Calculated properties

Task: estimate the DFT-PBEsol result for a C interstitial defect in MgO (neutral, 2 unpaired electrons).
Answer: distance between C and its nearest O neighbour 1.30 Å, C–O stretching force constant for the nearest O atom 52.3 eV/Å², d(C–Mg) for the 3 closest Mg atoms 2.05 Å and harmonic carbon–magnesium stretch constant for the 3 closest magnesium atoms 8.3 eV/Å²